DFT (r2SCAN) gives trigonal InAl2F9 (P321, #150) a refractive indices for light polarised (across c) of 1.416 and a refractive indices for light polarised (along c) of 1.432.

r²SCAN + spin-orbit coupling gives triclinic AgIn3Se5 (P1, #1) (remark: The undoped crystal's own electrons and holes change the coefficient by 10 μV/K or more up to 10¹⁸ per cm³ at 900 K, and the second set's often at heavier doping and lower temperature too. Those values hang on the gap, and on giving electrons and holes the same relaxation time. r2SCAN usually makes a gap too narrow. HSE06 gives these bands a gap of 1.28 eV) a undoped Seebeck coefficient (best conducting, 600 K) of -428 μV/K, a undoped Seebeck coefficient (best conducting, 900 K) of -313 μV/K, a undoped Seebeck coefficient (second, 600 K) of -560 μV/K, a undoped Seebeck coefficient (second, 900 K) of -385 μV/K, a undoped Seebeck coefficient (third, 600 K) of -668 μV/K and a undoped Seebeck coefficient (third, 900 K) of -451 μV/K.